Formula & Space group & Functional & Remark & Energy relative to the P4mm order [meV/atom] \\
\hline
CsKNa2Te2 & I-4m2 & HSE06 & doubtful: it includes the strain energy of another functional's geometry & -3.360 \\
LuScNb2Si2 & Ima2 & r²SCAN & doubtful: the cells may differ in a second way, such as a distortion that only some of them made, so their differences needn't come from the stated change & -3.416 \\
GaAlCa2N2 & Pmma & r²SCAN & - & 6.265 \\
MoWNbTa & Cmmm & LAK & doubtful: it includes the strain energy of another functional's geometry & 0.848 \\
MgTaPtAu & I-4m2 & PBEsol & doubtful & 10.36 \\
GaAlRe2Si2 & Pmma & RPA@r²SCAN & - & 5.651 \\
Ga2ZnIr2Co2Fe & Fmm2 & HSE06 & doubtful: it includes the strain energy of another functional's geometry & -25.22 \\
K2Mg2SbBi & P2_1/m & HSE06 & - & -0.349 \\